Calculated properties

- amorphous In-Zn oxide (In:Zn = 2:1), In atom (bonded to 5 O; to 6 O without the defect; 2.02 Å from the defect) at an O vacancy (charge +2; the missing O was bonded to 3 In; nearest metals In at 2.0 Å, In at 2.3 Å, Zn at 3.3 Å, In at 3.3 Å and In at 3.6 Å): HSE06 on r2SCAN geometries (remark: such values missed their lab check, which had only other elements; a learned potential made the glass; the structure isn't a minimum in HSE06; includes a lasting rearrangement of the glass) ¹¹⁵In C_Q 360 MHz
- amorphous In-Zn oxide (In:Zn = 5:1), In atom (bonded to 6 O at 2.12 to 2.37 Å) (the higher in coupling of 2 such), defect-free, quenched sample 4: HSE06 on r2SCAN geometries (remark: such values missed their lab check, which had only other elements; a learned potential made the glass) ¹¹⁵In C_Q 86 MHz
- amorphous In-Ga mixed oxide with a molar In-to-Ga ratio of 2:1, In atom (bonded to 7 O at 2.11 to 2.46 Å), sample 5, generated by quenching, no defect introduced: r2SCAN (remark: such values missed their lab check, which had only other elements; a learned potential made the glass) ¹¹⁵In C_Q 122 MHz, EFG asymmetry parameter η 0.84